Computed values

Q: What does a mean-field microkinetic model on RPBE//rev-vdW-DF2 (worse than guessing on published processes) give for thermal ALD of Mo on Mo(321) from MoO2(acac)2, then B2H6 (doses: 10 Pa for 2 s then 100 Pa for 10 s, with 5 s purges, acac: acetylacetonate) (remark: this model missed its lab check; every site acts as a step edge in the model; the precursor already loosens a ligand as it lands; the model has no sink for the precursor's carbon, so any that stays limits growth; saturation is unsure, as dense layers rebuild the surface; no growth of Mo, with solid B favoured; that may be false, as this functional puts deposition too far uphill)?
A: The net GPC (Mo, 100 °C) is 0.00 atoms/nm², the net GPC (Mo, 200 °C) is 0.00 atoms/nm², the net GPC (Mo, 300 °C) is 0.00 atoms/nm² and the net GPC (Mo, 400 °C) is 0.00 atoms/nm².

Q: What does transition-state theory on r²SCAN+rVV10 give for the reaction Ga-O + NH3 → Ga-NH2 + H-O of one molecule with one Ga-O bond in glassy Ga2O3 (at one 2.01 Å bond picked as typical, with the attacked Ga bonded to 6 O, and the leaving O to 3 Ga at angles of 112° and 136° to the bond) (remark: not checked against measurements; a learned potential made the glass; other bonds change too; may be several orders of magnitude too high; the search is unsure in glasses with a metal; rough, as the saddle's unstable mode wasn't resolved; a higher saddle may lie on the way; no tunnelling or back reaction)?
A: The intrinsic rate constant at 25 °C with the molecule in place at the bond (log10 of the value in s⁻¹) is -1.9.

Task: estimate the PBEsol (partly with r²SCAN force constants) + T-matrix and Boltzmann transport result for interstitial Au (Au_i) in cubic gallium arsenide (charge +1, no free-carrier scattering, 1e20 defects/cm³) (remark: the same calculation in r2SCAN missed its lab check on dopants that give free carriers; the defect's scattering is probably a little low; rough, as an atom is too loosely held to be harmonic).
Answer: avg. phonon-defect relaxation rate 1/τ_def (f = 0.5 THz) 0.25 ns⁻¹, avg. phonon-defect relaxation rate 1/τ_def (f = 1 THz) 26 ns⁻¹, avg. phonon-defect relaxation rate 1/τ_def (f = 1.5 THz) 77 ns⁻¹, avg. phonon-defect relaxation rate 1/τ_def (f = 2 THz) 80 ns⁻¹, avg. phonon-defect relaxation rate 1/τ_def (f = 3 THz) 65 ns⁻¹ and avg. phonon-defect relaxation rate 1/τ_def (f = 4 THz) 120 ns⁻¹

Task: estimate the PBEsol ΔSCF on HSE06 geometries result for an N atom (bonded to 3 Si at 1.68 to 1.75 Å; 2.7 Å from the defect's centre; 1.4 Å into the amorphous Si3N4 from the interface) at an N dangling bond (backed by two Si) with Se in place of the N (charge -2; 3.7 Å into the amorphous Si3N4 from the interface) in a stack of SiO2 on Si3N4 (remark: atoms' shifts narrowly missed their lab check; one small model of the interface; atoms move off their sites).
Answer: N 1s XPS peak shift toward higher binding energy from the average position inside the amorphous Si3N4 before the defect is introduced -2.48 eV, N 1s core-level shift in the initial-state approximation, relative to the average for atoms inside the amorphous Si3N4 in the absence of the defect -2.55 eV and final-state contribution to the N 1s core-level shift relative to the mean line inside defect-free amorphous Si3N4 0.07 eV

Task: estimate the B3LYP-D4/C-PCM result for the second transition state in the aqueous cleavage of the Si-Si bond of Si(OH)3-Si(OH)3 (a cluster model of silicon) by HF (3 further explicit waters, etchant at 1 mol/L, associative path; at this point: Si-Si breaks).
Answer: d(Si–Si) for the bond to the leaving group 3.038 Å and imag. freq. (abs. value) 102 cm-1

Task: estimate the RPBE//rev-vdW-DF2 result for the reaction Ru(C6H6)(chd)* + O* → Ru(cyclo[CCHCHCHCHCH])(chd)* + OH* on Ru(0001) precovered with 7.5 O per nm² (1.59 nm² cell, chd: 1,3-cyclohexadiene) (remark: a lower path, on which other bonds change too, may exist; the clean surface's cell may differ in width).
Answer: ΔE_TS relative to the clean surface (gas-phase reference for both) 0.61 eV

Q: What does HSE06 ΔSCF on r²SCAN geometries give for a Ga–Ga defect pair (GaZr–GaZr) in m-zirconia (charge 0, atom: Ga with 5 O at 1.88 to 2.35 Å, part of the defect) (remark: such values missed their lab check, which had only other elements)?
A: The Ga 2p BE shift referenced to the gallium-on-zirconium defect with charge -1 is 0.46 eV.

Task: estimate the r²SCAN+rVV10 result for AlN with dual cation substitution by Ga (12.5%) and Lu (12.5%) in the layered-hexagonal (h-BN-type) phase, layers held planar (stress-free, one quasi-random Al36Ga6Lu6N48 cell).
Answer: mean Bader charge on Al atoms 2.52 e, mean Bader charge on Lu atoms 1.92 e, mean Bader charge on Ga atoms 1.70 e and mean Bader charge on N atoms -2.34 e